{"formula": "Ir2RhCo4Ni", "sg": "P4/mmm", "case": "neutral Ir vacancy (next to 8 Co and 4 Rh), 32-atom cell, from the pure elements", "xc": "DFT (r2SCAN)", "remark": "doubtful", "energy of formation [eV]": 1.43}
{"formula": "SrCo2Ga5", "sg": "Immm", "case": "neutral Ga vacancy (8-fold site), 32-atom cell, from the pure elements", "xc": "DFT (PBEsol)", "energy of formation [eV]": 2.17}
{"formula": "In4Ga4S3Se5", "sg": "P3m1", "case": "neutral Ga-site vacancy (V_Ga) (next to 1 In and 3 S), 48-atom host supercell, chemical potentials taken from the elemental phases", "xc": "rVV10", "energy of formation [eV]": 2.22}
{"formula": "BaSr2O", "sg": "Fd-3m", "case": "neutral Sr-site vacancy (V_Sr), 32-atom host supercell, chemical potentials taken from the elemental phases", "xc": "DFT (LDA)", "remark": "doubtful: it includes the strain energy of another functional's geometry", "energy of formation [eV]": 1.10}
{"formula": "W5MoN6", "sg": "P3m1", "case": "neutral W-site vacancy (V_W) (site 5 of 5), 48-atom host supercell, chemical potentials taken from the elemental phases", "xc": "optPBE-vdW", "remark": "doubtful: it includes the strain energy of another functional's geometry", "energy of formation [eV]": 1.26}
{"formula": "NbMo8", "sg": "I4/mmm", "case": "neutral antisite Nb on the Mo sublattice (Nb_Mo) (next to 8 Mo), 27-atom supercell, Nb-rich conditions", "xc": "rev-vdW-DF2", "remark": "doubtful: it includes the strain energy of another functional's geometry", "energy of formation [eV]": -0.37}
{"formula": "ScPd6Sb", "sg": "P4/mmm", "case": "neutral Sc-site vacancy (V_Sc), 32-atom host supercell, chemical potentials taken from the elemental phases", "xc": "r2SCAN+D3(BJ)-ATM", "energy of formation [eV]": 4.46}
{"formula": "CaMgLaAg", "sg": "P4mm", "case": "neutral La-site vacancy (V_La), 32-atom host supercell, chemical potentials taken from the elemental phases", "xc": "hybrid DFT (HSE06)", "remark": "doubtful: it includes the strain energy of another functional's geometry", "energy of formation [eV]": 1.20}
{"formula": "Rb2KCoH6", "sg": "Fm-3m", "case": "neutral H-site vacancy (V_H), 40-atom host supercell, chemical potentials taken from the elemental phases", "xc": "r2SCAN+rVV10", "energy of formation [eV]": 1.20}
{"formula": "Ca6ZrSe8", "sg": "Fm-3m", "case": "neutral antisite Zr on the Ca sublattice (Zr_Ca), 30-atom host supercell, chemical potentials taken from the elemental phases", "xc": "DFT (r2SCAN)", "energy of formation [eV]": 2.65}
{"formula": "In2AlN2As", "sg": "Imm2", "case": "neutral Al-site vacancy (V_Al), 30-atom host supercell, chemical potentials taken from the elemental phases", "xc": "r2SCAN+SOC", "remark": "doubtful: it includes the strain energy of another functional's geometry", "energy of formation [eV]": 4.63}
{"formula": "La2AuGe", "sg": "P21/m", "case": "neutral antisite La on the Au sublattice (La_Au), 32-atom host supercell, chemical potentials taken from the elemental phases", "xc": "hybrid DFT (HSE06)", "remark": "doubtful: it includes the strain energy of another functional's geometry", "energy of formation [eV]": 1.89}
{"formula": "Rh3Pt13", "sg": "Amm2", "case": "neutral Rh-site vacancy (V_Rh) (next to 11 Pt and 1 Rh), 32-atom supercell, Rh-rich conditions", "xc": "r2SCAN-L", "remark": "doubtful: it includes the strain energy of another functional's geometry", "energy of formation [eV]": 0.51}
{"formula": "WPt9In2", "sg": "P4/mmm", "case": "neutral antisite Pt on the In sublattice (Pt_In), 24-atom host supercell, chemical potentials taken from the elemental phases", "xc": "DFT (PBEsol)", "energy of formation [eV]": 1.66}
{"formula": "YAgZrS4", "sg": "Imma", "case": "neutral Y vacancy, 28-atom cell, from the pure elements", "xc": "DFT (r2SCAN)", "energy of formation [eV]": 9.44}
{"formula": "Zn2SSe", "sg": "Cm", "case": "neutral Se-site vacancy (V_Se) (site 2 of 4), 32-atom host supercell, chemical potentials taken from the elemental phases", "xc": "DFT (PBEsol)", "remark": "doubtful: it relaxed to a cell whose proportions differ from the given one's by over 8%", "energy of formation [eV]": 3.49}
{"formula": "Sr2TiTaO6", "sg": "Fm-3m", "case": "neutral Ti vacancy, 40-atom cell, from the pure elements", "xc": "DFT (r2SCAN)", "energy of formation [eV]": 4.96}
{"formula": "InGa6P3As4", "sg": "P1", "case": "neutral Ga-site vacancy (V_Ga) (site 6 of 6), 28-atom host supercell, chemical potentials taken from the elemental phases", "xc": "MS2", "remark": "doubtful: it includes the strain energy of another functional's geometry", "energy of formation [eV]": 3.89}
{"formula": "In3GaAl2As6", "sg": "Cm", "case": "neutral Al-site vacancy (V_Al) (site 1 of 2), 36-atom host supercell, chemical potentials taken from the elemental phases", "xc": "DFT (r2SCAN)", "energy of formation [eV]": 4.40}
{"formula": "Ni4AuS8", "sg": "F-43m", "case": "neutral Ni-on-S antisite (4-fold site), 26-atom cell, from the pure elements", "xc": "hybrid DFT (HSE06)", "remark": "doubtful: it includes the strain energy of another functional's geometry", "energy of formation [eV]": 1.21}
{"formula": "SrRh2P2", "sg": "P3221", "case": "neutral Rh self-interstitial (Rh_i), 30-atom host supercell, chemical potentials taken from the elemental phases", "xc": "DFT (PBEsol)", "energy of formation [eV]": 1.20}
{"formula": "NbW3Se5Te3", "sg": "Cm", "case": "neutral Se-site vacancy (V_Se) (site 1 of 5), 24-atom host supercell, chemical potentials taken from the elemental phases", "xc": "r2SCAN-L", "remark": "doubtful: it includes the strain energy of another functional's geometry", "energy of formation [eV]": 3.10}
{"formula": "YRh2Pt", "sg": "C2/m", "case": "neutral Pt-site vacancy (V_Pt) (site 2 of 2), 36-atom host supercell, chemical potentials taken from the elemental phases", "xc": "hybrid DFT (HSE06)", "remark": "doubtful: it includes the strain energy of another functional's geometry", "energy of formation [eV]": 2.17}
{"formula": "TiFePd4", "sg": "Cmmm", "case": "neutral Ti-site vacancy (V_Ti), 36-atom host supercell, chemical potentials taken from the elemental phases", "xc": "r2SCAN+rVV10", "remark": "doubtful: it includes the strain energy of another functional's geometry", "energy of formation [eV]": 3.33}